Simulation summary

- Y3NiAl2 (Pnma, no. 62): r2SCAN meta-GGA orbital-resolved DOS at E_F for Y 4d (eV⁻¹ per Y atom) 0.82, orbital-resolved DOS at E_F for Ni 3d (eV⁻¹ per Ni atom) 0.44, orbital-resolved DOS at E_F for Al 3p (eV⁻¹ per Al atom) 0.57
- CaMgPt2Ge2 (P-3m1, no. 164): r2SCAN meta-GGA orbital-resolved DOS at E_F for Ca 3d (eV⁻¹ per Ca atom) 0.26, orbital-resolved DOS at E_F for Pt 5d (eV⁻¹ per Pt atom) 0.25, orbital-resolved DOS at E_F for Ge 4s (eV⁻¹ per Ge atom) 0.033, orbital-resolved DOS at E_F for Ge 4p (eV⁻¹ per Ge atom) 0.55
- BaIrZn2In (P4/mmm, no. 123): r2SCAN meta-GGA orbital-resolved DOS at E_F for Ba 5d (eV⁻¹ per Ba atom) 1.07, orbital-resolved DOS at E_F for Ir 5d (eV⁻¹ per Ir atom) 0.42, orbital-resolved DOS at E_F for Zn 3d (eV⁻¹ per Zn atom) 0.007, orbital-resolved DOS at E_F for In 5s (eV⁻¹ per In atom) 0.009, orbital-resolved DOS at E_F for In 5p (eV⁻¹ per In atom) 0.36
- Sr2InGa (P4/mmm, no. 123): r2SCAN meta-GGA orbital-resolved DOS at E_F for Sr 4d (eV⁻¹ per Sr atom) 0.17, orbital-resolved DOS at E_F for In 5s (eV⁻¹ per In atom) 0.020, orbital-resolved DOS at E_F for In 5p (eV⁻¹ per In atom) 0.26, orbital-resolved DOS at E_F for Ga 4s (eV⁻¹ per Ga atom) 0.020, orbital-resolved DOS at E_F for Ga 4p (eV⁻¹ per Ga atom) 0.21
- LaCuGaAl (R3m, no. 160): r2SCAN meta-GGA orbital-resolved DOS at E_F for La 5d (eV⁻¹ per La atom) 0.83, orbital-resolved DOS at E_F for La 4f (eV⁻¹ per La atom) 0.11, orbital-resolved DOS at E_F for Cu 3d (eV⁻¹ per Cu atom) 0.12, orbital-resolved DOS at E_F for Ga 4s (eV⁻¹ per Ga atom) 0.047, orbital-resolved DOS at E_F for Ga 4p (eV⁻¹ per Ga atom) 0.43, orbital-resolved DOS at E_F for Al 3p (eV⁻¹ per Al atom) 0.44
- Sc5Hf (C2/m, no. 12): r2SCAN meta-GGA orbital-resolved DOS at E_F for Sc 3d (eV⁻¹ per Sc atom) 0.94, orbital-resolved DOS at E_F for Hf 5d (eV⁻¹ per Hf atom) 1.59
- La2Ni3PtSb4 (P-4m2): r2SCAN meta-GGA orbital-resolved DOS at E_F for La 5d (eV⁻¹ per La atom) 0.36, orbital-resolved DOS at E_F for La 4f (eV⁻¹ per La atom) 0.085, orbital-resolved DOS at E_F for Ni 3d (eV⁻¹ per Ni atom) 0.45, orbital-resolved DOS at E_F for Pt 5d (eV⁻¹ per Pt atom) 0.28, orbital-resolved DOS at E_F for Sb 5s (eV⁻¹ per Sb atom) 0.027, orbital-resolved DOS at E_F for Sb 5p (eV⁻¹ per Sb atom) 0.25
- Mg6ZnBi (Amm2, no. 38): r2SCAN meta-GGA orbital-resolved DOS at E_F for Zn 3d (eV⁻¹ per Zn atom) 0.004, orbital-resolved DOS at E_F for Bi 6s (eV⁻¹ per Bi atom) 0.011, orbital-resolved DOS at E_F for Bi 6p (eV⁻¹ per Bi atom) 0.33
- FePd6Ga (P4/mmm): r2SCAN meta-GGA orbital-resolved DOS at E_F for Fe 3d (eV⁻¹ per Fe atom) 0.45, orbital-resolved DOS at E_F for Pd 4d (eV⁻¹ per Pd atom) 0.64, orbital-resolved DOS at E_F for Ga 4s (eV⁻¹ per Ga atom) 0.13, orbital-resolved DOS at E_F for Ga 4p (eV⁻¹ per Ga atom) 0.16
- Cr2CoRh (Pmmm, no. 47): r2SCAN meta-GGA orbital-resolved DOS at E_F for Cr 3d (eV⁻¹ per Cr atom) 0.82, orbital-resolved DOS at E_F for Co 3d (eV⁻¹ per Co atom) 0.52, orbital-resolved DOS at E_F for Rh 4d (eV⁻¹ per Rh atom) 0.57
- TaVMn2 (P4/mmm, no. 123): r2SCAN meta-GGA orbital-resolved DOS at E_F for Ta 5d (eV⁻¹ per Ta atom) 0.13, orbital-resolved DOS at E_F for V 3d (eV⁻¹ per V atom) 0.19, orbital-resolved DOS at E_F for Mn 3d (eV⁻¹ per Mn atom) 0.21
- BaCu6Si2 (P4/mmm): r2SCAN meta-GGA orbital-resolved DOS at E_F for Ba 5d (eV⁻¹ per Ba atom) 0.34, orbital-resolved DOS at E_F for Cu 3d (eV⁻¹ per Cu atom) 0.12, orbital-resolved DOS at E_F for Si 3p (eV⁻¹ per Si atom) 0.63
- Sc2Co3Cu (R-3m, no. 166): r2SCAN meta-GGA orbital-resolved DOS at E_F for Sc 3d (eV⁻¹ per Sc atom) 0.58, orbital-resolved DOS at E_F for Co 3d (eV⁻¹ per Co atom) 0.40, orbital-resolved DOS at E_F for Cu 3d (eV⁻¹ per Cu atom) 0.10
- La2NiTe (R-3m, no. 166): r²SCAN+rVV10 orbital-resolved DOS at E_F for La 5d (eV⁻¹ per La atom) 0.48, orbital-resolved DOS at E_F for La 4f (eV⁻¹ per La atom) 0.051, orbital-resolved DOS at E_F for Ni 3d (eV⁻¹ per Ni atom) 0.072, orbital-resolved DOS at E_F for Te 5s (eV⁻¹ per Te atom) 0.009, orbital-resolved DOS at E_F for Te 5p (eV⁻¹ per Te atom) 0.068
- TiTa2O6 (C2/m, no. 12): r²SCAN+U orbital-resolved DOS at E_F for Ti 3d (eV⁻¹ per Ti atom) 0.52, orbital-resolved DOS at E_F for Ta 5d (eV⁻¹ per Ta atom) 0.74, orbital-resolved DOS at E_F for O 2p (eV⁻¹ per O atom) 0.032
- Ti4Ga3 (P63/m): r2SCAN meta-GGA orbital-resolved DOS at E_F for Ti 3d (eV⁻¹ per Ti atom) 0.86, orbital-resolved DOS at E_F for Ga 4s (eV⁻¹ per Ga atom) 0.009, orbital-resolved DOS at E_F for Ga 4p (eV⁻¹ per Ga atom) 0.14